DFT results

DFT-r2SCAN predicts that Ca2Co2Ga3 in C2/m has a worst-axis ρ0λ of 48.4 ×10⁻¹⁶ Ω m².
DFT-r2SCAN gives Mg13Ga3 in Amm2 a worst-axis ρ0λ of 19.9 ×10⁻¹⁶ Ω m².
DFT-r2SCAN predicts that YPd2ZnGa2 in P-3m1 has a worst-axis ρ0λ of 18.7 ×10⁻¹⁶ Ω m².
DFT-r2SCAN predicts that Ti3Si4 in Cmcm has a worst-axis ρ0λ of 32.4 ×10⁻¹⁶ Ω m².
DFT-r2SCAN gives Ca3AgIn12 in P4/mmm a worst-axis ρ0λ of 19.7 ×10⁻¹⁶ Ω m².
DFT-r2SCAN gives Nb3Fe8Rh in P3m1 a worst-axis ρ0λ of 23.8 ×10⁻¹⁶ Ω m² and a transport spin polarisation of 6 %.
DFT-r2SCAN predicts that YRh3 in P63/mmc has a worst-axis ρ0λ of 16.4 ×10⁻¹⁶ Ω m².
DFT-r2SCAN predicts that Ca5Pt2Au2 in Cmce has a worst-axis ρ0λ of 28.2 ×10⁻¹⁶ Ω m².